Formula	Space group	Case	Method	Remark	Result
am-Ga2O3	-	Ga atom (bonded to 4 O; 3.88 Å from the defect) at an O vacancy with one H 2.1 Å away (charge -1; as H on metal; the missing O was bonded to 3 Ga; the metals nearest to the vacant site are Ga at 1.4 Å, Ga at 1.6 Å, Ga at 2.2 Å, Ga at 3.2 Å and Ga at 3.6 Å)	r2SCAN meta-GGA	not checked against measurements; a learned potential made the glass; metals trap two of the electrons; without the cell's charged background, about 0.2 eV higher per unit of positive charge; with the core hole its sign may differ	initial-state Ga 1s binding-energy shift (relative to its element's mean in the defect-free film) 0.47 eV; initial-state Ga 1s binding-energy shift (relative to the same atom without the defect) 0.36 eV
reaction SiH3CH3* → CH3* + SiH3* on Si-terminated MnP-type RhSi(011) (axes b < a < c) precovered with 8.8 Cl per nm²	-	cell cross-section 1.58 nm^2	r2SCAN+rVV10//rev-vdW-DF2	the same calculation in rev-vdW-DF2 missed its lab check on clean surfaces' barriers; a pose with a barely broken bond is lower; an adsorbed state may be short-lived; the saddle has no imaginary mode on a rigid slab	activation barrier from the adsorbed reactant 0.71 eV
bare Si(111), with adatoms and rest atoms (2×2)	-	surface Si atom (bonded to 4 Si; 0.1 Å above the adsorbate-free surface's top heavy atom) beside reacted AlMe3 (split into C2H6Al (on Si) and CH3 (on Si)), θ = 0.65 nm⁻²	HSE06 ΔSCF on r2SCAN+rVV10 geometries	its lab check passed, but had no case like this; the real surface's full reconstruction is left out; other products may be lower	core-level Si 2p3/2 binding energy (from the vacuum level of the adsorbate-free surface, calibrated to one measured line) 104.54 eV; core-level Si 2p3/2 binding-energy shift (relative to the substrate's own line) 0.44 eV
quartz (silica)	#154	complex of Zr replacing Si and Hf replacing Si, charge -1, spin 1/2, about C1 symmetry, nucleus: O with 1 Si at 1.59 Å and 1 Zr at 1.97 Å, 1.97 Å from the atom with the most spin	DD-PBE0 on HSE06 geometries	a lower, rearranged state exists	isotropic ¹⁷O hyperfine coupling a -8.94 MHz; axial ¹⁷O hyperfine coupling b (A∥ = a + 2b) -1.92 MHz; quadrupole coupling eQVzz/h of ¹⁷O -2.73 MHz; net spin on the atom (in its Voronoi cell) 0.018 electrons
purple plague	#225	vacancy-mediated migration of Ga, on the Al sublattice, in a pair with one Al vacancy	r2SCAN meta-GGA	this method missed its lab check	activation energy of diffusion at a fixed vacancy concentration 1.03 eV
gas-phase silylation Cu(iPr-amd) + Si2Cl6 → Cu(SiCl3) + SiCl3N(C(CH3)(NCH(CH3)2))(CH(CH3)2)	-	iPr-amd: N,N'-diisopropylacetamidinate	transition-state theory with Eckart tunneling on PBE0-D3(BJ)//ωB97X-D3(BJ)	not checked against measurements; in ωB97M-V at 300 °C it's limited by collisions, so only an upper bound; overstated, as the saddle lies below the reactants; the pair may be trapped as a complex	log10 of the rate constant in cm³ molecule⁻¹ s⁻¹ (100 °C, high-pressure limit) -9.7; log10 of the rate constant in cm³ molecule⁻¹ s⁻¹ (200 °C, high-pressure limit) -9.6; log10 of the rate constant in cm³ molecule⁻¹ s⁻¹ (300 °C, high-pressure limit) -9.6; log10 of the rate constant in cm³ molecule⁻¹ s⁻¹ (400 °C, high-pressure limit) -9.6
wurtzite aluminum nitride	-	complex of S replacing N and Mg replacing Al, charge +1, spin 1/2, about Cs symmetry, nucleus: Mg with 4 N at 1.97 to 2.41 Å and 1 S at 2.35 Å, part of the defect, 2.12 Å from the atom with the most spin	DD-PBE0 on HSE06 geometries	the isotropic part lacks core polarization	isotropic ²⁵Mg hyperfine coupling a 2.29 MHz; axial ²⁵Mg hyperfine coupling b (A∥ = a + 2b) -2.05 MHz
bare Ru(0001) surface	-	reaction CCTBA → CO* + C11H10Co2O5* (dissociative adsorption), periodic surface cell, 1.01 nm²	r2SCAN+rVV10	this method missed its lab check on barriers; no saddle was found	activation barrier (from the start of the path) 0.00 eV
atomic H adsorbed on Si-terminated TaSi2(10-12) precovered with 5.9 Si per nm²	-	cell cross-section 1.53 nm^2	rev-vdW-DF2	the search may have missed a lower arrangement of the layer	net Bader charge on the adsorbate -0.61 e; work function change on adsorption -0.05 eV; highest harmonic wavenumber of the adsorbate 2050 cm-1
reaction ScCp3* → Sc(cyclo[CCHCHCHCH])Cp2* + H* on Al/Sc-terminated Al3Sc(111) precovered with 2.5 (Cp) per nm²	-	cell cross-section 2.03 nm^2	RPBE//rev-vdW-DF2	the surface itself rearranges; any barrier to entering the layer is left out; only an estimate, as no saddle converged	energy of the transition state relative to the gas-phase reactant 1.87 eV
aqueous-phase Si–O bond scission in the SiO2 cluster model Si(OSiH3)(OH)F-OSiH3 by HF in the presence of H3PO4	-	3 more waters included explicitly, 1 mol dm⁻³ etchant with its components already associated, proceeds associatively	ωB97M-V/SMD//B3LYP-D4	this method missed its lab check	Gibbs energy of the reactant complex relative to the separated reactants (25 °C) 27.1 kJ/mol; Gibbs energy of the first transition state relative to the separated reactants (Si-F forms and H transfer, 25 °C) 37.8 kJ/mol; Gibbs energy of the second transition state relative to the separated reactants (H transfer, 25 °C) 37.7 kJ/mol; Gibbs energy of the second intermediate relative to the separated reactants (adduct, 25 °C) 30.1 kJ/mol; Gibbs energy of the third transition state relative to the separated reactants (Si-O breaks, 25 °C) 36.1 kJ/mol; Gibbs energy of the product complex relative to the separated reactants (25 °C) 19.0 kJ/mol
non-crystalline silicon oxycarbide containing 9 atom % C but no H (simulation cell Si42C10O64)	-	reaction Si-C + HCl → Si-Cl + H-C of one molecule with one Si-C bond, at one 1.89 Å bond picked as typical, with the attacked Si bonded to 2 O and 2 C, and the leaving C to 4 Si at angles of 84°, 103° and 112° to the bond, with the molecule beside it, before it reacts	r2SCAN+rVV10	the glass is a bond-switching model	distance from the attacked Si to the leaving C 1.87 Å; distance from the attacked Si to the molecule's Cl 3.34 Å; distance from the molecule's Cl to the transferred H 1.31 Å; distance from the leaving C to the transferred H 5.06 Å
copper(I) oxide	#224	complex of Na replacing Cu and Cl replacing O, charge +1, atom: Na with 3 O at 2.14 to 2.32 Å, 1 Cl at 2.51 Å and 2 Cu at 2.61 to 2.67 Å, part of the defect	r2SCAN ΔSCF	such values missed their lab check, which had only other elements	core-level Na 1s binding-energy shift (relative to Na on Cu's site at charge 0) 0.66 eV; initial-state part of the Na 1s shift (relative to Na on Cu's site at charge 0) 0.63 eV; final-state (screening) part of the Na 1s shift (relative to Na on Cu's site at charge 0) 0.03 eV
gaseous PbOCl2	-	name: dichlorooxolead	G0W0@ωB97X-D3(BJ)//ωB97X-D3(BJ)	not checked against measurements	binding energy of occupied level 8 (counted from the highest, with levels of like energy grouped) 17.5 eV; binding energy of occupied level 9 (counted from the highest, with levels of like energy grouped) 25.4 eV; binding energy of occupied level 10 (counted from the highest, with levels of like energy grouped) 25.9 eV; binding energy of occupied level 11 (counted from the highest, with levels of like energy grouped) 27.6 eV
amorphous In-Ga mixed oxide with a molar In-to-Ga ratio of 1:1	-	O atom (bonded to 1 In and 2 Ga; 2.43 Å from the defect) at interstitial H (charge -1; as a hydroxyl; nearest metals Ga at 2.4 Å, In at 2.7 Å, In at 2.8 Å, Ga at 3.0 Å and Ga at 3.1 Å)	r2SCAN meta-GGA	not checked against measurements; a learned potential made the glass; it may ionize in a larger cell; metals trap two of the electrons, and in HSE06 such forms are almost never as stable as charge +1; without the cell's charged background, about 0.2 eV higher per unit of positive charge; with the core hole its sign may differ	initial-state O 1s binding-energy shift (relative to its element's mean in the defect-free film) -0.01 eV; initial-state O 1s binding-energy shift (relative to the same atom without the defect) 0.12 eV
single Sb atom adsorbed on Pd(111)	-	-	DFT (PBEsol)	the same calculation in r2SCAN+rVV10 missed its lab check on barriers	hopping diffusion barrier in the easiest direction 0.140 eV
Si0.5Ge0.5(100)-(2×1):H with one H per dimer atom	-	C atom (in C5H5Mg; bonded to H, 2 C and Mg; one of 5 alike) of the adsorbed product of the step Si-H* + MgCp2 → Si-Mg(C5H5)* + CpH, θ = 0.82 nm⁻²	r2SCAN+rVV10	one random arrangement of the alloy; the product may have lower forms	bond length C-H 1.08 Å; bond length C-C 1.42 Å; bond length C-Mg 2.30 Å; height above the adsorbate-free surface's top heavy atom 3.8 Å
rock salt Zn0.67Mg0.33O with Se on 8.33% of the anion sites	-	zero pressure, one Zn32Mg16O44Se4 SQS	r2SCAN meta-GGA	the same calculation in r2SCAN+rVV10 missed its lab check	energy relative to the wurtzite phase 181.4 meV per formula unit
clean NiSi(010) surface (indexed in Pnma with b as the shortest axis)	-	surface Ni atom (bonded to 4 Si, and to Cl of the adsorbate; 0.1 Å above the adsorbate-free surface's top heavy atom) beside intact adsorbed WCl5, θ = 0.89 nm⁻²	r2SCAN ΔSCF on r2SCAN+rVV10 geometries	its lab check passed, but had no case like this; the thin slab distorts; the surface is metastable, as it has a lower form; at best metastable, as a reacted form is lower	core-level Ni 2p3/2 binding-energy shift (relative to the substrate's own line) -0.90 eV; initial-state part of the Ni 2p3/2 shift (relative to the substrate's own line) -0.83 eV; final-state (screening) part of the Ni 2p3/2 shift (relative to the substrate's own line) -0.07 eV
β-Si3N4(0001) with 6.0 NH2/nm² and 6.0 NH/nm²	-	band of the antisymmetric N-H stretch of NH2 bonded to Hf (the higher in wavenumber of 2 such; one mode per cell) at the reacting site before the step N-HfCl(NH2)2* + NH3 → N-Hf(NH2)3* + HCl (earlier: HfCl4 binds at N-H and loses Cl as HCl, then NH3 replaces the grafted group's Cl with NH2, releasing HCl (twice)), supercell cross-section 1.5 nm²	DFT (PBEsol)	not checked against measurements; rough, from few k-points	infrared intensity (per cell, summed over both in-plane directions) 1.0 km/mol
hydrogen-passivated Ge(100)-2×1 surface with one hydrogen atom on each dimer atom	-	etch step (*Ge)GeF3 + HF(g) + NH3(g) → *GeH + GeF4(g) + NH3(g) (HF breaking the last Ge-Ge back bond, with NH3 as the proton's relay; once the site has reacted with 2 HF), supercell cross-section 1.28 nm²	HSE06-D3(BJ)//r2SCAN+rVV10	its k-points omit Γ, so the gap may be too wide; may include the relief of strain in an etched pit	computed gap of the thin slab with its surface states (after the step, with any gaseous product gone) 1.88 eV; highest occupied level of the slab (after the step, with any gaseous product gone, relative to vacuum) -5.14 eV; lowest unoccupied level of the slab (after the step, with any gaseous product gone, relative to vacuum) -3.26 eV
Al(CH3)2Cl* dissociation to Al(CH3)Cl* and CH3* on the Al-terminated Al3Ti(110) surface at a precoverage of 15.0 F nm⁻²	-	cell cross-section 1.4 nm^2	optB88-vdW//rev-vdW-DF2	the same calculation in rev-vdW-DF2 missed its lab check on clean surfaces' barriers; the surface itself rearranges; the layer rearranges into a higher form than its reference, and a lower one may exist; the layer has a lower arrangement that the search missed; the barrier may be too high, as the path starts above the reactants' lowest state; may include a further rebuilding of the surface	activation barrier from the adsorbed reactant 1.46 eV
monoclinic hafnia	-	complex of Si replacing Hf and Sc replacing Hf, charge -2, spin 1/2, about C1 symmetry, nucleus: Si with 3 O at 1.66 to 1.68 Å, part of the defect and with the most spin	HSE06 hybrid DFT	the isotropic part lacks core polarization	principal ²⁹Si hyperfine value (smallest in size) -1569 MHz; principal ²⁹Si hyperfine value (middle in size) -1570 MHz; principal ²⁹Si hyperfine value (largest in size) -1753 MHz
*CH3CH2I → *CH2CH2I + *H on Ir(111) predosed with chlorine to 7.8 atoms nm⁻²	-	cell cross-section 1.03 nm^2	rev-vdW-DF2	this method missed its lab check on clean surfaces' barriers; the barrier may be too high, as the path starts above the reactants' lowest state; the layer rearranges into a higher form than its reference, and a lower one may exist; the search may have missed a lower arrangement of the layer	activation barrier from the adsorbed reactant 1.27 eV; reverse activation barrier from the separately adsorbed products 0.26 eV; energy of the transition state relative to the gas-phase reactant 0.80 eV; energy of the transition state less that on the clean surface, both relative to the gas 1.76 eV
gas-phase silylation transition structure for Hf(N(CH3)2)4 + SiH2Cl2 → Hf(N(CH3)2)3(SiHCl2) + HN(CH3)2	-	step 1 of 2 along the singlet reaction coordinate	ωB97X-D3(BJ)	-	magnitude of the imaginary frequency 1042 cm-1; total Hirshfeld charge on the first reactant's atoms 0.33 e
SiCl4* → SiCl3* + Cl* on Ru/Si-terminated CsCl-type RuSi(110) with 14.4 Si/nm² preadsorbed	-	cell cross-section 0.97 nm^2	r2SCAN+rVV10//rev-vdW-DF2	the same calculation in rev-vdW-DF2 missed its lab check on clean surfaces' barriers; DFT didn't follow the whole path	activation barrier from the adsorbed reactant 1.11 eV; energy of the transition state relative to the gas-phase reactant 0.66 eV
MoN	Pnma	Pd on N's site	r2SCAN meta-GGA	not checked against measurements; the perfect host can distort, which makes this less sure	solution energy (against bulk Pd and N2) 6.14 eV
gas-phase abstraction from RhH(PF3)4 by CH3 to form Rh(PF3)4 and CH4	-	-	ωB97X-D3(BJ)	-	Hirshfeld charge on the Rh in the first product -0.02 e; C-H distance (new bond in the second product) 1.10 Å; C-H Mayer bond order (new bond in the second product) 1.00; Hirshfeld charge on the C in the second product -0.17 e
gaseous TiCl3(OPh)	-	name: trichloro(phenoxo)titanium	binary-encounter-Bethe (BEB) theory on G0W0 levels//ωB97X-D3(BJ)	not checked against measurements	electron-impact ionization rate coefficient (Maxwellian electrons, kT = 2 eV) 6.4e-16 m³/s; electron-impact ionization rate coefficient (Maxwellian electrons, kT = 3 eV) 5.5e-15 m³/s; electron-impact ionization rate coefficient (Maxwellian electrons, kT = 5 eV) 3.7e-14 m³/s; electron-impact ionization rate coefficient (Maxwellian electrons, kT = 10 eV) 2e-13 m³/s
Sb_2/(2×1)-O/W(110) (θ_O = 0.5 ML, O at 3-fold hollow sites)	-	lowest-energy structure found, unreacted with the surface	RPBE	the same calculation in r2SCAN+rVV10 missed its lab check	binding energy per atom against isolated adatoms (positive if bound) -0.04 eV; energy to detach one atom as an isolated adatom -0.08 eV; binding energy per atom against free atoms (positive if bound) 2.62 eV
2L In2Te3 (α-In2Se3 type, fourfold sides outward, AbBcA BaCcB)	-	stacking written from the bottom layer up, anion sites capitalized	DFT-LDA	not checked against measurements; a layer's own planes slip at some shifts, so it may keep its form only by symmetry	valence band maximum relative to the vacuum above -4.559 eV; conduction band minimum relative to the vacuum above -4.189 eV
P at the Σ13 (510)[001] symmetric tilt grain boundary in fcc Cu	-	one solute atom per 0.98 nm²	RPBE	the same calculation in r2SCAN missed its lab check	segregation energy from a substitutional site in bulk Cu (negative if bound) (most stable site) -0.69 eV